Calculated properties

DFT-PBEsol gives MgV2O5 in Cmcm (-2.4% uniaxial strain along [001]) a mh* (harmonic average over directions) of 3.553 m_0, a largest local magnetic moment (spin contribution) of 0.982 Bohr magnetons, an energy relative to the unstrained structure of 2.665 meV/atom and a uniaxial stress (tension positive) of -2.661 GPa.

DFT-PBEsol gives BaCuLuS2Te in No. 63 a mh* (harmonic average over directions) of 0.379 m_0.

DFT (r2SCAN) gives Ag3P11 in Cm (-1.5% biaxial strain in the (001) plane) a mh* (harmonic average over directions) of 0.348 m_0, an energy relative to the unstrained structure of 3.763 meV/atom and a mean biaxial stress (tension positive) of -1.957 GPa.

BEEF-vdW predicts that I4Na2Pb in No. 74 has a mh* (harmonic average over directions) of 1.843 m_0.

revTPSS gives O6SY2 in No. 121 (remark: doubtful) a mh* (harmonic average over directions) of 2.635 m_0.

r²SCAN+rVV10 gives Bi2GeSb2Se7 in No. 164 a mh* (harmonic average over directions) of 0.247 m_0.

mBJ predicts that NaBiHf2O6 in C2/m has a mh* (harmonic average over directions) of 1.880 m_0.

DFT (r2SCAN) gives AuCs3Ge4 in No. 59 (+2.4% biaxial strain in the (001) plane) (remark: doubtful) a mh* (harmonic average over directions) of 0.334 m_0.

r²SCAN+D3(BJ) gives Ge2H2S3 in No. 148 (+0.75% biaxial strain in the (0001) plane) (remark: doubtful: two programs disagree under rev-vdW-DF2) a mh* (harmonic average over directions) of 6.972 m_0.

TPSS gives Cl6Cs2InLi in No. 225 (remark: doubtful) a mh* (harmonic average over directions) of 1.537 m_0.

r²SCAN+rVV10 gives SSe3Sn2 in No. 8 (remark: doubtful) a mh* (harmonic average over directions) of 0.598 m_0.

DFT-PBEsol predicts that Br3Ca2Cl4Cs4I in No. 38 (+1% uniaxial strain along [010], other dimensions held) (remark: doubtful) has a mh* (harmonic average over directions) of 1.587 m_0.